Computed values

According to r2SCAN, Hf3 Rh1 [P4/mmm, tetragonal] has a bulk modulus K of 136 GPa.

At the r²SCAN+rVV10 level, Na3 Pa1 Pu2 Se6 [C2/m, monoclinic] shows a D(E_F) of 0.70 per eV per atom.

At the r2SCAN level, RbMnRuAs2 [I-4m2] shows an absorption cross section per unit volume of a small sphere in water from 400 to 700 nm of 16 μm²/μm³ and an absorption cross section per unit volume of a small sphere in water from 700 to 1350 nm of 6.5 μm²/μm³.

According to r²SCAN+rVV10, graphite (carbon) [P6_3/mmc, hexagonal] has an absorption cross section per unit volume of a small sphere in water from 400 to 700 nm of 10 μm²/μm³ and an absorption cross section per unit volume of a small sphere in water from 700 to 1350 nm of 5.9 μm²/μm³.

At the r²SCAN+rVV10 level, Te2 Y1 Zn1 [Amm2, orthorhombic] shows an Y-4d N(E_F) per eV per Y atom of 0.31, a Zn-3d N(E_F) per eV per Zn atom of 0.005, a Te-5s N(E_F) per eV per Te atom of 0.004 and a Te-5p N(E_F) per eV per Te atom of 0.12.

According to r²SCAN+rVV10, C1 La1 Mn1 [P4/nmm, tetragonal] has an average QTAIM atomic volume of La of 29.1 Å³, an average QTAIM atomic volume of Mn of 9.4 Å³ and an average QTAIM atomic volume of C of 13.8 Å³.

According to r²SCAN+SOC, Fe2 Pd1 [Fd-3m, cubic] has an orbital moment μ_L of Fe for spins parallel to the a axis of 0.037 μB and an orbital moment μ_L of Pd for spins parallel to the a axis of 0.030 μB.

At the r²SCAN+U level, Co3 F5 O1 [P-1, triclinic] shows a bulk modulus K of 122 GPa.

At the r2SCAN level, Ba3 K1 Nb1 O6 [R-3c, rhombohedral] shows a principal EFG component V_zz at the O site of -0.89 ×10²¹ V/m², an O-site field-gradient asymmetry parameter of 0.72, an O quadrupolar coupling constant C_Q (absolute value) of 0.549 MHz and a frequency of the uppermost O NQR line of 0.152 MHz.

According to r2SCAN, Fr2 O12 Ta1 Te3 [R-3m, rhombohedral] has a magnetization M of 0.00 μ_B/atom.

According to r2SCAN, Pt6 Si1 Y2 [C2/m, monoclinic] has an unscreened Drude plasma frequency ħω_p of 3.75 eV, a lowest unscreened intraband plasma energy over electric-field directions of 3.52 eV, a first (lowest) plasmon energy of 12.89 eV, a quasi-static Q_LSPR (−ε_1/ε_2) at 633 nm of 0.08, a total solar absorptance of an opaque surface of 42 % and a visible light transmittance of a 10 nm film of 21 %.

According to r2SCAN, Zr6FeAg2 [P-62m] has a volume per atom of 20.4 Å^3/atom.

According to r2SCAN, CdScNpO6 [P-31c] has a m_h (∥ ab) of 1.9 m_e and an effective hole mass along the crystallographic c axis of 4.0 m_e.

At the r²SCAN+U level, Ag2 B2 Fe1 O6 [P-1, triclinic] shows an average QTAIM atomic volume of Ag of 15.8 Å³, an average QTAIM atomic volume of Fe of 7.5 Å³, an average QTAIM atomic volume of B of 1.6 Å³ and an average QTAIM atomic volume of O of 12.7 Å³.

At the r²SCAN+U level, KU2(PO4)3 [R-3c] shows a number of electrons in occupied 3p states per K atom of 6.0, an occupied K 3p band centre relative to the VBM of -13.29 eV, a number of electrons in occupied 6d states per U atom of 1.4, an occupied U 6d band centre relative to the VBM of -5.64 eV, a number of electrons in occupied 5f states per U atom of 2.7 and an occupied U 5f band centre relative to the VBM of -1.08 eV.

According to r²SCAN+rVV10, C14H9Cu2N5S2 [P-1] has a band-gap shift per unit pressure of -47.7 meV/GPa, a theoretical ∂E_g/∂(ln V) of 0.99 eV, a theoretical dE_g^dir/d ln V of 0.92 eV and an inverse volume compressibility of 20.8 GPa.

According to r²SCAN+SOC, Zr6CI14 [Cmce] has a SOC-induced valence-band spin splitting of 0.00 meV, a coefficient α of the SOC-induced valence-band spin splitting of 0.00 eV Å, a spin-splitting energy ΔE (CB) of 0.00 meV and a conduction-band spin-splitting coefficient α of 0.00 eV Å.

At the r²SCAN+rVV10 level, Cd1 Cs2 Mg1 P2 [P-4m2, tetragonal] shows an electron effective mass in the ab plane of 0.27 m_e and an electron m* (∥ c) of 1.1 m_e.

At the r2SCAN level, Bi1 Cu2 La5 [I4/mcm, tetragonal] shows a magnetization M of 0.06 μ_B/atom.

According to r2SCAN, Br1 C1 Pr2 [P6_3/mmc, hexagonal] has a lightness (L*) of 60, a CIELAB a* (+ red, − green) of 1, a b* of -1 and a chroma (C*_ab) of 2.

According to r2SCAN, P5 Sr1 [P2_1/m, monoclinic] has an unscreened Drude plasma frequency ħω_p of 1.92 eV, a lowest unscreened intraband plasma energy over electric-field directions of 0.88 eV, a first (lowest) plasmon energy of 16.08 eV, an interband threshold energy E_ib of 0.49 eV, a total solar absorptance of an opaque surface of 72 % and a visible light transmittance of a 10 nm film of 58 %.

At the r2SCAN level, Ag1 Ba2 In6 Rh1 [P-3m1, trigonal] shows a D(E_F) of 0.56 per eV per atom.

At the r2SCAN level, Ag1 Cd1 Cu1 S4 Si1 [I-4, tetragonal] shows an energy above the hull (EAH) of 11 meV/atom, a cohesive energy (E_coh) of 3.64 eV per atom and a ρ_calc of 4.44 g/cc.

According to r²SCAN+rVV10, Ba1 Br6 Ge1 Rb2 [P2_1/c, monoclinic] has a volume per atom of 36.5 Å^3/atom.

According to r2SCAN, Ca8 Mg2 Pt1 [C2/m, monoclinic] has an ε_2 at 3 eV excluding the intraband (Drude) term of 3.6 and an ε_2 at 5 eV excluding the intraband (Drude) term of 3.1.

At the r2SCAN level, B2 Mo1 Ru5 Y2 [P4/mbm, tetragonal] shows a lightness (L*) of 80, a CIELAB a* (+ red, − green) of -1, a b* of 0.00 and a chroma (C*_ab) of 1.

At the r²SCAN+U shifted to the HSE06 gap level, Mn2 Na14 O9 [P-3, trigonal] shows a theoretical blueshift of the absorption onset from the bandgap of 0.04 eV, a lowest photon energy with direct absorption coefficient α_dir ≥ 10 μm⁻¹ of 4.27 eV, a direct optical absorption coefficient α at λ = 589 nm of 2.2 per μm and a maximum theoretical PV efficiency for a 0.5-micrometer-thick absorber (direct absorption only) of 21.5 %.

According to r²SCAN+rVV10 shifted to the HSE06 gap, C19H16ClNO3 [P2_1, monoclinic] has a n_∞ of 1.81, an ε_∞ of 3.28, a n(589 nm) of 1.90, a long-wavelength birefringence of 0.167, a refractive-index anisotropy at 589 nm of 0.205 and an Abbe number of 11.

According to r²SCAN+rVV10, TlSn2Br6 [C2/m] has a volume per atom of 35.5 Å^3/atom.

According to r²SCAN+U, Cl5 Rb2 U1 [Pnma, orthorhombic] has an occupied Cl 3p band centre relative to the VBM of -3.89 eV.

At the r²SCAN+rVV10 shifted to the HSE06 gap level, cesium silver bismuth chloride double perovskite shows a n_∞ of 1.98, an ε_∞ of 3.91, a n(589 nm) of 2.07, an Abbe number of 14, a lowest photon energy with direct absorption coefficient α_dir ≥ 1 μm⁻¹ of 3.83 eV and a theoretical blueshift of the absorption onset from the bandgap of 1.08 eV.

At the r2SCAN level, Ni2 Sn1 Y1 [P6_3/mmc, hexagonal] shows an unscreened Drude plasma frequency ħω_p of 4.61 eV, a lowest unscreened intraband plasma energy over electric-field directions of 3.15 eV, a first (lowest) plasmon energy of 14.05 eV, a quasi-static Q_LSPR (−ε_1/ε_2) at 633 nm of 0.27, a total solar absorptance of an opaque surface of 43 % and a visible light transmittance of a 10 nm film of 40 %.